DFT results

Task: estimate the DFT (r2SCAN) result for wurtzite Al0.75Sc0.25N alloyed with In at 4.17% of the cation sites (stress-free, one quasi-random Al34Sc12In2N48 cell).
Answer: static dielectric constant perpendicular to c at fixed strain 9.24 and clamped static relative permittivity along the c axis 12.01

Q: What does DFT (r2SCAN) give for wurtzite Al0.75Sc0.25N alloyed with La at 8.33% of the cation sites ((0001) film at -1% biaxial strain, one quasi-random Al32Sc12La4N48 cell) (remark: not checked against measurements)?
A: The static dielectric constant perpendicular to c at fixed strain is 10.75 and the clamped static relative permittivity along the c axis is 14.31.

Task: estimate the DFT (LDA) result for wurtzite GaN with Zn on 16.7% of the cation sites and Ta on 8.33% of the cation sites (stress-free, one quasi-random Ga36Zn8Ta4N48 cell) (remark: not checked against measurements).
Answer: static dielectric constant perpendicular to c at fixed strain 10.82 and clamped static relative permittivity along the c axis 12.12

Task: estimate the DFT (r2SCAN) result for wurtzite GaN alloyed with Sb at 33.3% of the cation sites (stress-free, one quasi-random Ga32Sb16N48 cell) (remark: not checked against measurements).
Answer: static dielectric constant perpendicular to c at fixed strain 15.76 and clamped static relative permittivity along the c axis 24.08

Q: What does DFT (PBEsol) give for Ge-substituted wurtzite AlN (cation-site fraction 6.25%) with compensating cation vacancies (cation-site fraction 2.08%) (stress-free, one quasi-random Al44Ge3N48 cell)?
A: The static dielectric constant perpendicular to c at fixed strain is 8.46 and the clamped static relative permittivity along the c axis is 10.77.

Task: estimate the DFT (LDA) result for wurtzite AlN alloyed with Y at 50% of the cation sites (stress-free, one quasi-random Al24Y24N48 cell).
Answer: static dielectric constant perpendicular to c at fixed strain 11.79 and clamped static relative permittivity along the c axis 16.95

Q: What does r2SCAN+rVV10 give for wz-GaN ((0001) film at -2% biaxial strain) (remark: not checked against measurements)?
A: The static dielectric constant perpendicular to c at fixed strain is 9.04 and the clamped static relative permittivity along the c axis is 10.30.

Q: What does DFT (r2SCAN) give for Zn-doped wurtzite GaN with 12.5% cation substitution and compensating N vacancies on 4.17% of N sites (stress-free, one quasi-random Ga42Zn6N46 cell) (remark: not checked against measurements)?
A: The static dielectric constant perpendicular to c at fixed strain is 9.74 and the clamped static relative permittivity along the c axis is 10.75.

Q: What does DFT (r2SCAN) give for w-ZnO with 2.08% Se on the anion sublattice (stress-free, Zn48O47Se cell) (remark: not checked against measurements)?
A: The static dielectric constant perpendicular to c at fixed strain is 8.99 and the clamped static relative permittivity along the c axis is 9.89.

Q: What does DFT (r2SCAN) give for wurtzite GaN alloyed with Be and Si at 16.7% and 16.7% of the cation sites, respectively (stress-free, one quasi-random Ga32Be8Si8N48 cell) (remark: not checked against measurements)?
A: The static dielectric constant perpendicular to c at fixed strain is 10.04 and the clamped static relative permittivity along the c axis is 10.93.

Task: estimate the DFT (PBEsol) result for wurtzite GaN alloyed with Zn and Nb at 8.33% and 4.17% of the cation sites, respectively (stress-free, one quasi-random Ga42Zn4Nb2N48 cell) (remark: not checked against measurements).
Answer: static dielectric constant perpendicular to c at fixed strain 10.89 and clamped static relative permittivity along the c axis 12.19

Task: estimate the DFT (PBEsol) result for wurtzite AlN alloyed with Mg and Zr at 8.33% and 8.33% of the cation sites, respectively ((0001) film at -3% biaxial strain, one quasi-random Al40Mg4Zr4N48 cell) (remark: not checked against measurements).
Answer: static dielectric constant perpendicular to c at fixed strain 8.88 and clamped static relative permittivity along the c axis 11.03